{"compound": "barium silicide BaSi", "system": "thin (100)-oriented layer, film thickness ~8 Å", "method": "PBE", "mean density of states in a window of roughly ±0.2 eV centred on E_F [states/eV per atom]": 0.869}